We ran r2SCAN+rVV10//rev-vdW-DF2 on *SiFI → *SiF + *I on CoSi2(111) (Si-terminated) (remark: the same calculation in rev-vdW-DF2 missed its lab check) and found that its Ea from the adsorbed reactant is 0.30 eV.

When AlCp adsorbed on Al/Co-terminated CoAl(110) is calculated with r2SCAN+rVV10//rev-vdW-DF2 (remark: the same calculation in rev-vdW-DF2 missed its lab check on binding energies; the slab's lower magnetic state isn't used), the Gibbs adsorption energy within the harmonic approximation at 200 °C and 10 Pa is -2.25 eV, the Gibbs adsorption energy within the harmonic approximation at 300 °C and 10 Pa is -2.01 eV and the Gibbs adsorption energy within the harmonic approximation at 400 °C and 10 Pa is -1.77 eV.

We ran r2SCAN+rVV10 on Ge-doped polar orthorhombic (Pca2_1) ZrO2 with Ge on 3.12% of the cation sites and uncompensated vacancies on 1.56% of the O sites (zero stress, single Zr31GeO63 SQS cell, homogeneous polarization switching with polar and spacer layers interchanged) and found that its mean anion displacement relative to the cations is 0.535 angstrom and its anion effective charge Z_eff averaged over its displacement is -1.96 e.

When H2O + As(OH)2(OAs(OH)2) → 2 As(OH)3 (aqueous) (purely implicit solvation in pure water, undissociated molecules at 1 M) is calculated with LC-ωPBE-D3(BJ)/SMD//B3LYP-D4 (remark: checked against only a few measurements), the reaction Gibbs energy ΔrG at 25 °C is -11.2 kJ/mol.

We ran r2SCAN+rVV10 on the reaction Hf(NMe2)4 → C8H23HfN4* + H* (by C-H scission; Hf(NMe2)4 = tetrakis(dimethylamido)hafnium) at a full inhibitor layer of aniline (bound by aniline → C6H6N* + ½ H2; 2.0 per nm²), less one molecule per cell, on clean W(110) (1.48 nm² of surface per supercell) (remark: an unconfirmed saddle) and found that its C–H distance of the forming or breaking bond in the activated complex is 1.49 angstrom, its H–W distance of the forming or breaking bond in the activated complex is 1.84 angstrom and its C–W distance of the forming or breaking bond in the activated complex is 2.37 angstrom.

We ran rev-vdW-DF2 on pseudomorphic Au on bare TiN(100) (remark: the same calculation in r2SCAN+rVV10 missed its lab check on wetting) and found that its energy per atom to add ML 1, referenced to strain-free bulk metal (negative if wetting) is 0.34 eV, its film growth energy per atom for monolayer 2, referenced to the relaxed bulk metal is 0.26 eV, its film growth energy per atom for monolayer 3, referenced to the relaxed bulk metal is -0.02 eV, its change in surface free energy from the first ML at 0 K, with the metal chemical potential set to the bulk metal is 0.61 J/m2 and its average energy per atom to desorb the whole first monolayer as free atoms is 3.03 eV.

When LaAlSi2 (P-3m1, #164) (geometry optimized at the r²SCAN level) is calculated with r2SCAN meta-GGA, the Fermi velocity averaged over the Fermi surface is 6.96 ×10⁵ m/s.

We ran HSE06 on r2SCAN+rVV10 geometries on polar o-HfO2 with 6.25% of the cations replaced by Ti ((111) thin film, in-plane biaxial strain 0%, one Hf30Ti2O64 quasirandom supercell, homogeneous ferroelectric switching with the path passing through the tetragonal polymorph) (remark: not checked against measurements; the tetragonal structure is distorted) and found that its ferroelectric switching barrier is 68.4 meV per formula unit.

We ran PBE0-D3(BJ)//ωB97X-D3(BJ) on the gas-phase dissociative electron attachment e⁻ + ZrClBr3 → ZrBr3 + Cl⁻ (remark: not checked against measurements) and found that its reaction threshold energy from thermochemistry at 0 K is 1.33 eV.

We ran r2SCAN meta-GGA on a Bi substitutional on Zn in ZnInGaO4 (R3m, #160) and found that its Bader charge on Bi for defect charge state q = +3 is 2.47 e, its Bader charge on Bi for defect charge state q = +2 is 2.15 e and its Bader charge on Bi for defect charge state q = +1 is 1.93 e.

When Ca2Zn3Sn6 (Cmcm) (r2SCAN structure, axes c < a < b) is calculated with LAK, the areal ballistic conductance for transport normal to the (111) plane is 0.241 ×10¹⁵ S/m².

When the O-site N dopant in amorphous InGaZnO (In/Ga/Zn = 3/2/1) (O site, original bond lengths Ga–O 1.89 Å, Zn–O 1.94 Å, In–O 2.18 and 2.49 Å) is calculated with HSE06 hybrid DFT (remark: a learned potential made the glass; not checked against measurements, and a related check on crystals missed; the RPA puts such levels lower in energy; one site in one model), the (1+/1-) thermodynamic transition level below the conduction band edge is 0.95 eV.

When a neutral In atom on Si's site in clean Si(001)-2x1, Sb top layer (slab model with a 2.36 nm² lateral cell) is calculated with r2SCAN+rVV10 (remark: this method missed its lab check; includes a rearrangement of the surface), the ΔE(9→3) under a dimer row, negative when favorable is 0.08 eV.

We ran ωB97M-V//ωB97X-D3(BJ) on the gas-phase dissociative electron attachment e⁻ + SiCl3(OSiMe3) → SiCl3⁻ + OSiMe3 (remark: not checked against measurements) and found that its reaction threshold energy from thermochemistry at 0 K is 2.89 eV.

We ran optB88-vdW//r2SCAN+rVV10 on the reaction H2 → H* + H* on clean Cu(100) (1.01 nm² of surface per supercell) (remark: r2SCAN+rVV10 missed its lab check on barriers) and found that its ETS − EIS, with the adsorbed state as initial state (IS) is 0.46 eV and its ETS − E(separated reactants) is 0.54 eV.

We ran ωB97M-V//PBE0-D3(BJ) on the gas-phase reaction Ti(NMe2)3(O2CH) → TiH(NMe2)3 + CO2 (remark: not checked against measurements) and found that its enthalpy of activation, ΔH‡, at T = 298 K for one step is 173.5 kJ/mol, its single-step Gibbs free energy barrier at 298 K and 1 bar is 173 kJ/mol, its single-step Gibbs free energy barrier at 500 K and 1 bar is 172 kJ/mol and its single-step Gibbs free energy barrier at 700 K and 1 bar is 172 kJ/mol.

When SrTiO3 with the perovskite structure (Cc-symmetry film with +3% equibiaxial strain in the (111) plane) is calculated with DFT-LDA (remark: not checked against measurements), the elastic strain energy relative to the stress-free state is 106.4 meV per formula unit and the mean in-plane stress σ∥ (tension positive) is 9.5 GPa.

We ran ωB97M-V//r2SCAN+rVV10 on MeOH adsorbed on β-Si3N4(0001) with 6.0 OH and 6.0 NH per nm² (associative (non-dissociative) adsorption at 0.67 nm⁻²) (remark: not checked against measurements; the surface is metastable, as it has a lower form) and found that its energy of adsorption, negative when adsorption is favorable is -0.67 eV.

When gaseous SiFI2 (name: fluorodiiodosilyl radical) is calculated with binary-encounter-Bethe (BEB) theory on Hartree-Fock orbitals with an ωB97M-V threshold (remark: not checked against measurements), the maximum total electron-impact ionization cross section is 13.5 Å² and the peak position of the electron-impact ionization cross section is 60 eV.

When the reaction Ru(Me-amd)2* + H* → Ru(Me-amd)* + HMe-amd* on Ru(10-11) (HMe-amd: N,N'-dimethylacetamidine, Me-amd: N,N'-dimethylacetamidinate) is calculated with RPBE//rev-vdW-DF2 (remark: the saddle is only one stage's, and another may be higher; DFT didn't follow the whole path), the activation barrier with respect to the separately adsorbed reactants is 2.14 eV.

We ran rev-vdW-DF2 on Sn substituting for one Ir atom 0.7 Å beneath the stepped Ir(211) surface (remark: this method missed its lab check on pure metals) and found that its formation energy of substitutional Sn on the Ir site (relative to bulk solid α-Sn and Ir) is -1.46 eV and its E_seg (vs. equivalent site 4.6 Å deep, negative when this site is preferred) is -2.30 eV.

When the etch step (*CH2)SiF2(CH3) + H2O(g) → *CH3 + SiF2(CH3)(OH)(g) (H2O breaking the last Si-C back bond) on α-cristobalite SiO2(101) surface with 4.9 single silanols/nm² (simulation box with 1.63 nm² in-plane area) is calculated with rev-vdW-DF2//r2SCAN+rVV10 (remark: not checked against measurements), the initial-state adsorption energy Ead (negative for binding) is -0.63 eV, the relative energy of the separated products (separated reactants = 0) is -0.65 eV, the reaction energy ΔE at the most favourable site found (isolated reactants to isolated products) is -0.71 eV, the reaction energy from separated reactants to adsorbed products is -1.05 eV and the desorption energy of the gas-phase product is 0.39 eV.

When the gas-phase reaction Zr(OMe)4(NHMe2) → Zr(OMe)4 + HNMe2 is calculated with CCSD(T)//PBE0-D3(BJ) (remark: not checked against measurements), the BDE_298 is 73.7 kJ/mol.

We ran LAK on r2SCAN geometries on a Ga atom (neighbours O at 1.83, 1.83, 1.83 and 1.89 Å; nearest metal Zn at 2.82 Å; 3.97 Å from the defect) at interstitial H (charge +1; as a hydroxyl; nearest metals Zn at 2.2 Å, Zn at 2.4 Å, Ga at 2.4 Å, Zn at 2.5 Å and Zn at 2.5 Å) in a-InGaZnO (In:Ga:Zn = 1:3:2) (remark: such values missed their lab check; a learned potential made the glass) and found that its NQCC C_Q for Ga-71 is 10.3 MHz and its electric-field-gradient (EFG) asymmetry η is 0.39.

We ran r2SCAN meta-GGA on an O atom (bonded to 3 Ga; 3.20 Å from the defect) at interstitial H (charge -1; as a hydroxyl; nearest metals Ga at 2.4 Å, Ga at 2.5 Å, Ga at 2.5 Å, Ga at 2.6 Å and Ga at 2.9 Å) in amorphous Ga2O3 (remark: not checked against measurements; a learned potential made the glass; metals trap two of the electrons, and in HSE06 such forms are almost never as stable as charge +1; without the cell's charged background, about 0.2 eV higher per unit of positive charge; with the core hole its sign may differ) and found that its initial-state O 1s core-level binding energy shift relative to the O average in the defect-free film is -0.07 eV and its initial-state O 1s core-level shift (CLS) from the same atom's binding energy in the pristine structure is -0.51 eV.

When indium-doped Al0.83Sc0.17N, rocksalt phase, doping level 16.7% of cation sites (no applied stress, one SQS realization with cell contents Al32Sc8In8N48) is calculated with r2SCAN meta-GGA (remark: the same calculation in r2SCAN+rVV10 missed its lab check), the energy above the wurtzite phase is 354.8 meV per formula unit.

When the reaction Rh(EtCp)(chd)(g) + 13 NH3(g) → Rh(s) + 13 HCN(g) + 43/2 H2(g) (chd: 1,3-cyclohexadiene) is calculated with optB88-vdW//rev-vdW-DF2 (remark: this method missed its lab check, putting depositions too far uphill), the ΔEel for the reaction is 26.54 eV, the ΔG at 200 °C with each gas at 1 bar is 8.33 eV, the ΔG at 300 °C with each gas at 1 bar is 5.57 eV and the ΔG at 400 °C with each gas at 1 bar is 2.76 eV.

When Pd_5 on clean monoclinic HfO2(-111) (energetically preferred flat adsorption geometry) is calculated with r2SCAN+rVV10, the shortest intracluster Pd–Pd distance is 2.51 angstrom, the minimum distance to surface O atoms is 2.09 angstrom, the sum of the Bader charges of the cluster atoms is -0.05 e, the net spin magnetization of the cluster by Hirshfeld partitioning is 0.0 μ_B and the binding energy of the cluster to the surface, relative to the free cluster in the same frozen geometry (positive if bound) is 6.11 eV.

When LuPtSn (P-62m) (r2SCAN structure) is calculated with PBEsol + Boltzmann transport with a constant mean free path (remark: the same calculation in r2SCAN missed its lab check; so anisotropic that a polycrystal's value can lie far from the mean), the single-band carrier concentration at 295 K from the absolute value of the mean RH is 0.588 ×10²² cm⁻³ and the μH(295 K) per nm of mean free path is 4.16 cm²/(V s).

We ran DFT-LDA on polar o-ZrO2 with 3.12% of the cations replaced by Ba and 1.56% of the O sites left vacant as compensation (single-domain (001) epitaxial film at +1% in-plane biaxial strain, single Zr31BaO63 SQS, 1 ∥ long axis, 3 ∥ polarization defined relative to the fluorite phase) (remark: not checked against measurements) and found that its clamped-film piezoelectric coefficient d33,f along the film normal is -6.06 pm/V.

We ran r2SCAN+rVV10 on SiCl4 adsorbed on 4H-SiC(0001), with one OH on each top Si atom (coverage 1.02 per nm², intact) (remark: an idealized termination) and found that its shortest nonbonded Cl···H distance between adsorbate Cl and surface H is 2.67 angstrom and its largest change in Si-Cl bond length on adsorption is 0.002 angstrom.

When the gas-phase dissociation Ta(NtBu)Br3⁺ → TaBr3 + NtBu⁺ (rearranged) is calculated with ωB97M-V//ωB97X-D3(BJ) (remark: not checked against measurements; a ground state's spin is unsure), the 0 K dissociation energy is 3.24 eV.